ZrHf4Se6Te4 in P3m1, No. 156, point defect V(Te)^{0} (site 3 of 4), calculated in a cell of 45 atoms
functional: r2SCAN+D3(BJ)-ATM
density of states within about 0.4 eV of the Fermi energy: 0.272 states/eV per atom

WAl5 in P6322, Sb substituting for W, 1 in 8
functional: HSE12s
density of states within about 0.4 eV of the Fermi energy: 0.267 states/eV per atom